Q: What does DFT-r2SCAN give for AgLa2Si3 (Fmmm)?
A: The volume-normalised absorption cross-section of a small spherical particle in water over 400–700 nm is 14 μm²/μm³ and the volume-normalised absorption cross-section of a small spherical particle in water over 700–1350 nm is 5.7 μm²/μm³.

Q: What does DFT-r2SCAN give for Ge3Ta5 (I4/mcm)?
A: The volume-normalised absorption cross-section of a small spherical particle in water over 400–700 nm is 11 μm²/μm³ and the volume-normalised absorption cross-section of a small spherical particle in water over 700–1350 nm is 4.5 μm²/μm³.